DFT results

Within rev-vdW-DF2, adsorbed MoOBr2 on Mo(110) with preadsorbed O at 8.0 atoms/nm² (1.12 nm² of surface per periodic cell) (remark: this method missed its lab check on clean surfaces) is found to have an adsorption energy (negative values indicate binding) of -3.97 eV.
an antiparallel bilayer of ZrSe2 in AbC CbA stacking (sites lettered from the bottom, anions in capitals) was studied in r2SCAN+rVV10 (remark: not checked against measurements), where its total energy relative to the AbC AcB stacking equals 68.98 meV per unit cell and its interlayer distance between facing atomic planes equals 3.686 Å.
The etch step *AlF + *NH + HF(g) + H2O(g) → *AlF-F + *NH-H + H2O(g) (HF splitting its H-F bond over AlF and NH, with H2O as the proton's relay) on AlN(10-10) with each surface Al terminated by one F and each surface N by one H (computational cell spanning 0.93 nm² in the surface plane) was studied in HSE06-D3(BJ)//r2SCAN+rVV10 (remark: not checked against measurements), where its energy barrier from the adsorbed reactants to the transition state equals 1.67 eV, its transition state energy E_TS referenced to the free reactants equals 0.55 eV, its reverse barrier height (from an intermediate state) equals 0.25 eV and its ΔE_overall (maximum of later-state minus earlier-state energy, incl. desorption) equals 2.13 eV.
Mn substitutionals on Si sites at the (011) TB in C54 TiSi2 (solute coverage 3.53 nm⁻², axes a < b < c) was studied in r2SCAN meta-GGA, where its minimum Mn-Si internuclear distance equals 2.37 Å, its minimum Mn-Ti internuclear distance equals 2.57 Å, its manganese solute charge by Bader partitioning equals 0.03 e and its expansion normal to the boundary relative to the clean boundary equals 0.06 Å.
the gas-phase dissociative electron attachment e⁻ + tBuSH → CH3C(CH2)(CH3)SH⁻ (as loosely held pieces) + H (parent molecule: tert-butanethiol) was studied in CCSD(T)//ωB97X-D3(BJ) (remark: not checked against measurements), where its thermodynamic energy threshold E_thr at 0 K equals 2.01 eV.
Within r2SCAN+rVV10//rev-vdW-DF2, the surface reaction cyclo[C(CHC)CHCHCHCHCH](ads) → cyclo[C(CHC)CHCCHCHCH](ads) + H(ads) on Ru(10-11) (remark: not checked against measurements) is found to have an energy of reaction with all species adsorbed separately of 0.18 eV.
Within ωB97M-V/SMD//B3LYP-D4, Si nitride Si-N bond cleavage by OH⁻ (Si(NHSiH3)(NH2)2-NH2 cluster, aqueous phase) (3 additional explicit H₂O, etchant at 1 mol L⁻¹, associative reaction path) (remark: this method missed its lab check) is found to have a reactant complex (RC) electronic energy relative to infinitely separated reactants of -40.0 kJ mol⁻¹, an electronic energy of TS1 (Si–O bond formation) relative to the isolated reactants of -6.9 kJ mol⁻¹, a first-intermediate (adduct) electronic energy relative to the free reactants of -45.2 kJ mol⁻¹, a TS2 electronic energy (H transfer, vs. free reactants) of -33.1 kJ mol⁻¹, an electronic energy ΔE of intermediate 2 (adduct) referenced to the free reactants of -60.4 kJ mol⁻¹ and an electronic energy of TS3 (Si-N bond cleavage) relative to the separated reactants of -55.5 kJ mol⁻¹.
gaseous RhF2(OH)⁻ (doublet, anion of: difluoro(hydroxo)rhodium) was studied in ωB97X-D3(BJ), where its highest Hirshfeld atomic spin density on any F atom equals 0.06 and its Hirshfeld fragment spin population ρ_spin of the hydroxo ligand equals 0.11.
Within r2SCAN meta-GGA, the Si vacancy at the 90° Shockley partial dislocation in Si [Fd-3m] (Burgers vector 1/6⟨112⟩, line along ⟨110⟩, glide plane (111), core structure: glide set, with the single-period reconstruction, one defect per 15.4 Å of line) is found to have a V_rel in bulk (charge state 0) of -21.2 Å³.
Within r2SCAN meta-GGA, interstitial O near the interface of SiO2 on Si3N4 (0.5 Å into the amorphous Si3N4 from interface 1, bonded to 2 Si at charge +1, bonded to 2 Si at charge -2, Fermi level at the VBM of amorphous Si3N4, against O2 molecules) (remark: one site in one model; not checked against measurements) is found to have an E^f (q = +1) of -0.66 eV and an E^f (q = 0) of -0.92 eV.
The As_O defect in monoclinic ZrO2 [P21/c] (charge 0, spin 1/2, on the O site with 3 Zr at a mean 2.09 Å, about C1 symmetry, nucleus: Zr with 6 O at 2.03 to 2.27 Å and 1 As at 2.83 Å, 2.83 Å from the atom with the most spin) was studied in r2SCAN on HSE06 geometries (remark: this charge is never the stable one), where its quadrupolar coupling constant of ⁹¹Zr equals -35.4 MHz and its Voronoi spin population of the atom equals 0.044 electrons.
A Ga atom (neighbours O at 1.80, 1.85 and 1.93 Å; H at 1.59 Å; nearest metal Ga at 2.72 Å; 1.59 Å from the defect) at an O vacancy holding one H (charge +1; as H on metal; the missing O was bonded to 3 Ga; nearest metals Ga at 1.8 Å, Ga at 2.2 Å, Ga at 2.3 Å, Ga at 2.8 Å and Ga at 3.4 Å) in amorphous In-Ga-O with In:Ga = 1:5 was studied in r2SCAN ΔSCF (remark: not checked against measurements; a learned potential made the glass; without the cell's charged background, about 0.2 eV higher per unit of positive charge), where its ΔE_B(Ga 2p) with respect to the pristine-film Ga average equals 0.25 eV.